Computed values

| Formula | Symmetry | Method | Remark | Energy of formation [eV/atom] |
|---|---|---|---|---|
| Hf1 Nb4 Ta3 | #139 | PBEsol | - | 0.0 |
| AgAu2Sb | Pmmm | r2SCAN-L | - | 0.1 |
| Co1 Mn3 V2 | #166 | OFR2 | doubtful: it includes the strain energy of another functional's geometry | -0.1 |
| Al5 As1 Ga1 Sb5 | #1 | r2SCAN | - | -0.3 |